Simulation summary

compound & system & theory & remark & log₁₀ of the minimum-barrier F site-to-site hop rate (per s), charge -1, at 100 °C & log₁₀ of the minimum-barrier F site-to-site hop rate (per s), charge -1, at 250 °C & log₁₀ of the minimum-barrier F site-to-site hop rate (per s), charge -1, at 400 °C \\
\hline
interstitial F in amorphous In-Ga-Zn oxide (In:Ga:Zn = 5:1:3) & mean over sites & r²SCAN + transition-state theory & a learned potential made the glass; not checked against measurements; a lower hop is often missed; one hop doesn't show how mobile it is & 0.6 & 4.2 & 6.1 \\